Al (#225), La substitutional
functional: DFT (r2SCAN)
local magnetic moment on La: 0 μ_B
trace of the relaxation volume tensor: 27.5 Å3
closest La-Al contact: 3.00 angstrom